{"compound": "aqueous-phase [In(C4H4O5)(H2O)3]+", "system": "octahedral, singlet, ligand bound by 1 alcohol OH and 2 carboxyl O, protonated at coordinated alcohol O; ligand, in any protonation state: L-malate", "method": "B3LYP-D4/C-PCM with no outer waters", "shortest distance from In to a coordinated carboxyl O atom [Å]": 2.128, "longest In–O(carboxyl) bond length [Å]": 2.147, "bond length from In to the ligand's alcohol OH [Å]": 2.256, "minimum In–O(H2O) bond distance [Å]": 2.199, "largest In–Ow bond distance [Å]": 2.211}
{"compound": "quartz (SiO2)", "space_group": "P3221", "system": "As incorporated on the Si sublattice complexed with C incorporated on the Si sublattice, charge +1, C1 symmetry, local vibrational mode: the 2nd highest of 2", "method": "r2SCAN", "proportion of the vibrational mode's kinetic energy localised on the carbon of the defect": 0.66, "normalized kinetic energy distribution (KED) weight in the mode for a neighboring O atom 1.29 Å away from the defect's C": 0.14, "kinetic energy distribution (KED) fraction for the more strongly contributing of 2 O atoms located 1.28 Å from the defect C": 0.11, "fraction of the mode's kinetic energy on an O atom 1.28 Å from the defect's C (smaller fraction of 2 such atoms)": 0.04, "tilt of the defect C atom's oscillation direction away from the c-axis [°]": 65}
{"compound": "bare NiSi(010), in the setting Pnma, whose b is the shortest axis", "system": "HfCl4 adsorbed, 1.13 nm² cell", "method": "rev-vdW-DF2//r2SCAN+rVV10", "remark": "not checked against measurements; includes a rearrangement of the surface; the slab has a lower form", "non-dissociative adsorption energy (negative if bound) [eV]": -1.68}
{"compound": "Si", "system": "Te substitutional complexed with a vacancy, charge +1, spin 1/2, about Cs symmetry, nucleus: Si with 4 Si at 2.35 to 2.36 Å, 5.91 Å from the atom with the most spin, mean of 2 alike", "method": "DD-PBE0 on HSE06 geometries", "remark": "the isotropic part lacks core polarization", "²⁹Si a_iso [MHz]": -10.9, "b(²⁹Si) (A∥ = a + 2b) [MHz]": -2.03}